First-principles data

## ordered Ga0.5Al0.5As0.5Sb0.5 (010) surface (Pmm2), 10.5 Å film
HSE06 results
calculated band gap: 0.99 eV

## zinc selenide (11-20) surface (R3m), 8.0 Å film
HSEsol results
remark: doubtful: it includes the strain energy of another functional's geometry
γ_surf: 0.39 J/m2
observed: ZnSe (F-43m): surface energy 0.6 J/m² ((110) face, fracture energy, fracture experiments)

## Au2Ag7 (P-31m), Ni_Au defect, 25% Ni
r2SCAN results
DOS near EF (about ±0.4 eV): 0.347 states/eV per atom

## Bi3SbSe3Te3 (Cm), neutral F interstitial, 30-atom cell, from the pure elements
rVV10 results
defect formation energy: -1.93 eV

## Ir5Pt (100) surface (Cmmm), 7.7 Å film
r2SCAN+SOC results
remark: doubtful
DOS near EF (about ±0.2 eV): 1.290 states/eV per atom

## K2SrCd2O4 (C2/m)
OFR2 results
calculated band gap: 1.46 eV

## lithium thioindate (100) surface (Pna21), 6.9 Å film
optB88-vdW results
ionization potential: 6.16 eV

## FrLuSe2 (11-20) surface (R-3m), 8.2 Å film
HSE06 results
calculated band gap: 2.72 eV

## NaCuC2 (110) surface (P4/mmm), 10.5 Å film
r2SCAN+rVV10 results
remark: doubtful: it includes the strain energy of another functional's geometry
γ_surf: 0.31 J/m2

## ordered W0.75Mo0.25GeSi (P4mm)
OFR2 results
DOS near EF (about ±0.4 eV): 0.187 states/eV per atom

## Cu7Al (Fm-3m), neutral H_i defect, 32-atom cell, Al-rich
WC results
remark: doubtful: it includes the strain energy of another functional's geometry
defect formation energy: 0.37 eV

## cubic calcium metasilicate perovskite (Pm-3m), Pd_Ca defect, 1 in 8
DD-r2SCANH results
remark: doubtful: the cell's symmetry or starting geometry may have kept it from a lower structure
calculated maximum bandgap in the neighbourhood of the Fermi energy: 4.121 eV
calculated highest occupied to lowest unoccupied eigenvalue gap: 2.848 eV

## Sr8BiSb5 (I-4), neutral Bi_Sb defect (site 1 of 2), 28-atom cell, from the pure elements
MACE-MPA-0 (machine-learned potential) results
defect formation energy: 0.34 eV

## MoCo3Si3Ge (P1)
rMS-RPBEl results
DOS near EF (about ±0.4 eV): 0.725 states/eV per atom

## La3PSe2 (010) surface (C2/m), 19.1 Å film
r2SCAN+SOC results
remark: doubtful: it includes the strain energy of another functional's geometry
γ_surf: 1.26 J/m2

## Sc2BiSbSe6 (Cm)
r2SCAN+D3(BJ)-ATM results
V/N: 26.1 Å3/atom

## barium metatantalate (C2/m)
r2SCAN results
effective mass of electrons: 1.11 m0

## Ba2NbO4 (I4/mmm)
optPBE-vdW results
DOS near EF (about ±0.2 eV): 0.410 states/eV per atom

## Ta2NbMoSe8 (P-6m2), Bi substituting for Ta, 25% Bi
r2SCAN+rVV10 results
DOS near EF (about ±0.4 eV): 0.509 states/eV per atom

## Pt8PdAl2 (P-1), neutral V_Al defect, 33-atom cell, from the pure elements
HSE06 results
remark: doubtful: it includes the strain energy of another functional's geometry
defect formation energy: 3.89 eV

## NbMo3As6 (Cm)
HSE06 results
calculated band gap: 0.00 eV

## SrAg6F8 (R-3), O_F defect (7-fold site), 1 in 24
PBEsol results
calculated maximum bandgap in the neighbourhood of the Fermi energy: 0.467 eV
calculated highest occupied to lowest unoccupied eigenvalue gap: 0.000 eV

## TaNb2WSe8 (Pmm2), neutral Se-on-Ta antisite, 48-atom cell, from the pure elements
r2SCAN+D3(BJ) results
defect formation energy: 3.68 eV

## calcium metagermanate (11-20) surface (R-3), 5.2 Å film
LDA results
EA: 3.09 eV